First-principles data

* amorphous multicomponent oxide with In, Ga and Zn cations in a mole ratio of 1:2:1, O atom (bonded to 2 In and 2 Ga; 3.93 Å from the defect) at interstitial H (charge -1; as a hydroxyl; nearest metals Zn at 2.3 Å, Ga at 2.6 Å, In at 2.7 Å, In at 2.7 Å and In at 2.8 Å): r2SCAN meta-GGA (remark: such values missed their lab check; a learned potential made the glass; metals trap two of the electrons, and in HSE06 such forms are almost never as stable as charge +1; includes a lasting rearrangement of the glass) ¹⁷O NMR quadrupolar coupling parameter C_Q 3.83 MHz, η (EFG) 0.80
* amorphous multicomponent oxide with In, Ga and Zn cations in a mole ratio of 2:1:2, Ga atom (bonded to 4 O; 3.42 Å from the defect) at interstitial H (charge +1; as a hydroxyl; nearest metals In at 2.5 Å, In at 2.5 Å, In at 2.7 Å, Zn at 3.0 Å and In at 3.3 Å): LAK on r2SCAN geometries (remark: such values missed their lab check; a learned potential made the glass) ⁷¹Ga quadrupolar coupling constant C_Q 7.9 MHz
* a-Al2O3 on a-In3GaZn2O8, O atom (bonded to 3 Al at 1.83 to 2.13 Å and 1 In at 2.36 Å; 2.3 Å from the defect's centre; 2.0 Å into the amorphous Al2O3 from the interface) at an O vacancy (charge 0; 1.2 Å into the amorphous Al2O3 from the interface) in a stack: r2SCAN ΔSCF on HSE06 geometries (remark: atoms' shifts narrowly missed their lab check; one small model of the interface) O 1s BE shift vs. the same atom without the defect 0.52 eV
* α-Al2O3, Ga–Cu defect pair (Ga_Al–Cu_i), charge +3, spin 1, about C1 symmetry, nucleus: O with 4 Al at 1.91 to 2.12 Å and 1 Cu at 1.92 Å, 1.92 Å from the atom with the most spin, the higher in isotropic coupling's size of 2 such: HSE06 hybrid DFT isotropic part of the ¹⁷O hyperfine tensor -18.9 MHz, uniaxial hyperfine constant b of the oxygen-17 nucleus (A∥ = a + 2b) -15.1 MHz, ¹⁷O quadrupolar coupling constant CQ -3.51 MHz, quadrupole asymmetry parameter 0.86, N↑ − N↓ in the atom's Voronoi cell 0.159 electrons, PAW-sphere s spin population of the atom 0.006 electrons
* NH2 on Ir(111) at an initial Cp coverage of 1.2 nm⁻², 1.61 nm² surface supercell: rev-vdW-DF2 q_Bader(ads) -0.23 e, adsorption-induced work function change -0.26 eV, highest harmonic vibrational frequency of the adsorbate 3426 cm^-1
* rhombohedral LaAlO3 [R-3c], Mg on Al's site next to a vacancy of Al, in its lowest form at each charge: HSE06 hybrid DFT (remark: the pair may not be bound; not checked against measurements) transition level (-2/-4) above Ev 1.53 eV
* bare wurtzite ZnO(10-10), surface O atom (bonded to 2 Zn, and to Si of the adsorbate; 0.1 Å below the adsorbate-free surface's top heavy atom) beside the adsorbed product of the step SiCl3* → SiCl2* + Cl* (earlier: Si2Cl6 dissociates at its bond to SiCl3; SiCl3 = trichlorosilyl), coverage 0.75 per nm²: HSE06 ΔSCF on r2SCAN+rVV10 geometries (remark: its lab check passed, but had no case like this; the product may have lower forms) O 1s core-level binding energy (CLBE, from the surface's pre-adsorption vacuum level, aligned to one measured peak) 536.76 eV, ΔBE(O 1s) vs. the substrate peak 1.39 eV
* amorphous multicomponent oxide with In, Ga and Zn cations in a mole ratio of 1:4:1, O atom (bonded to 1 In and 2 Ga; 3.15 Å from the defect) at interstitial H (charge +1; as a hydroxyl; nearest metals Zn at 2.4 Å, Ga at 2.6 Å, In at 2.7 Å, Ga at 2.9 Å and Ga at 3.3 Å): r2SCAN meta-GGA (remark: not checked against measurements; a learned potential made the glass; without the cell's charged background, about 0.2 eV higher per unit of positive charge; with the core hole its sign may differ) O 1s binding energy shift without final-state effects, relative to the O average in the defect-free film 0.26 eV, initial-state O 1s core-level binding energy shift relative to the same atom in the defect-free structure 0.07 eV
* amorphous multicomponent oxide with In, Ga and Zn cations in a mole ratio of 10:1:1, Ga atom (neighbours O at 1.81, 1.81, 1.91 and 2.00 Å; nearest metal In at 2.85 Å; 2.14 Å from the defect) at an O vacancy (charge +2; the missing O was bonded to 2 In and 1 Ga; nearest metals Ga at 2.1 Å, In at 2.4 Å, In at 2.4 Å, Zn at 2.9 Å and In at 3.5 Å): r2SCAN ΔSCF (remark: not checked against measurements; a learned potential made the glass; without the cell's charged background, about 0.2 eV higher per unit of positive charge) ΔEB(Ga 2p) with respect to the pristine-film Ga average 0.36 eV
* Σ3 (111)[1-10] STGB in RuAl (CsCl structure), 0 K tensile test along the boundary normal without Poisson contraction, 28-site bicrystal, smallest width 4.2 Å, boundary separation 12 Å, cutoff energy 450 eV, strain referenced to the pristine bicrystal length, tensile positive: RPBE σn at ε = 15.75% 25.0 GPa, σn at ε = 16.5% 24.7 GPa
* HfO2 [Pca21], Ti on Hf's site next to interstitial H, charge -3, spin 1, about C1 symmetry, nucleus: O with 3 Hf at 2.11 to 2.18 Å and 1 Ti at 2.18 Å, 2.18 Å from the atom with the most spin: r2SCAN on HSE06 geometries (remark: the electron may be partly the host's own) ¹⁷O quadrupolar coupling constant CQ -1.43 MHz, N↑ − N↓ in the atom's Voronoi cell 0.030 electrons
* additional palladium atom in the amorphous HfO2 matrix, charge state 0, ground-state site in each structural model, averaged over models: r2SCAN meta-GGA (remark: a learned potential made the glass) QTAIM charge of Pd 0.04 e, net magnetic moment (spin) 0.0 Bohr magnetons
* single Ga-for-Ta substitution 3.7 Å deep in the N-terminated ε-TaN(10-11) slab: rev-vdW-DF2 (remark: this method missed its lab check on pure metals) substitution energy of Ga for Ta (Ga referenced to gas-phase GaH3 minus 3/2 H2, Ta to solid Ta) 2.89 eV
* Ge(100)-(2×1), with one SH and one H on each dimer, and every SH on the same side of the row, band of the Ge-S stretch of SH bonded to Ge (2 modes per cell) at the reacting site before the step S-H* + MoO2Cl2 → S-MoO2Cl* + HCl, 1.3 nm² cell: GGA-PBEsol (remark: not checked against measurements) infrared intensity per cell for polarization perpendicular to the surface 10 km/mol
* amorphous Si2N2O with 1.7 NH2, 3.4 OH and 3.4 NH per nm², surface N atom (bonded to 2 H and Si, and to C of the adsorbate; donating 2 H bonds to N; 0.7 Å below the adsorbate-free surface's top heavy atom) beside intact adsorbed butanal, coverage 0.85 per nm²: r2SCAN on r2SCAN+rVV10 geometries (remark: one small patch, and a learned potential made the glass; the surface is metastable, as it has a lower form) ground-state Bader charge of N -1.35 e, Bader charge on N in the core-hole state, including the charge of the hole -1.32 e
* Zn4SeS3 [P-43m, #215], Cr replacing Zn, alloy with ordered site occupancies: DD-RSH-CAM (remark: less sure for a partly filled d or f shell; this method missed its lab check) donor level (+1/0) above Ev 0.78 eV, donor level (+1/0) below Ec 2.92 eV, acceptor level (0/-1) above Ev 3.24 eV, acceptor level (0/-1) below Ec 0.47 eV